rhombohedral BiMgO$_3$ (space group R$\bar{3}$)
functional: r2SCAN meta-GGA
band gap E$_g$ neglecting spin-orbit coupling (r2SCAN): 1.19 eV

CeOsP2 (space group R-3m)
functional: r2SCAN meta-GGA
VB1–VB2 splitting: 0.32 eV

tetragonal Li$_2$Ce$_2$O$_2$TeSe (space group P4mm)
functional: r2SCAN meta-GGA
net magnetic moment μ: 0.25 μ_B/atom

orthorhombic YZn$_{10}$Ga$_2$ (space group Fmmm)
functional: r2SCAN meta-GGA
NN Zn–Zn separation: 2.51 Å
Zn–Ga nearest-neighbor distance: 2.59 Å
Y–Zn nearest-neighbor distance: 3.11 Å

CaCuZnSn2 (space group I-4m2)
functional: r2SCAN meta-GGA
Cu–Sn nearest-neighbor distance: 2.65 Å
Zn–Sn nearest-neighbor distance: 2.65 Å
Ca–Sn nearest-neighbor distance: 3.41 Å

orthorhombic SrLaCuTe$_3$ (space group Cmcm)
functional: r²SCAN+rVV10
electron band mass: 0.64 m0

rhombohedral Tl$_2$HgZrCl$_6$ (space group R3)
functional: r²SCAN+rVV10
ΔH$_f$: -1.54 eV/atom

orthorhombic ZrTaCo (space group Fddd)
functional: r2SCAN meta-GGA
atomic volume: 16.6 Å^3/atom

triclinic C$_{12}$H$_{14}$N$_2$O$_3$S (space group P$\bar{1}$)
functional: r²SCAN+rVV10
hole mass along an axis tilted 12° from [01$\bar{1}$]: 15 m0

monoclinic Na$_2$Ca$_3$Cl$_8$ (space group C2/m)
functional: r²SCAN+rVV10
electron band mass: 0.53 m0

hexagonal CaLaCu$_4$Si$_2$ (space group P$\bar{6}$m2)
functional: r2SCAN meta-GGA
average QTAIM charge of Ca: 1.39 e
average QTAIM charge of La: 1.44 e
average QTAIM charge of Cu: -0.49 e
average QTAIM charge of Si: -0.44 e

Gd4Ni2Zn3 (space group P2/m)
functional: r2SCAN meta-GGA
electron occupation of the 3d subshell per zinc atom: 9.9
zinc 3d band centre (filled states only, Fermi level at zero): -7.23 eV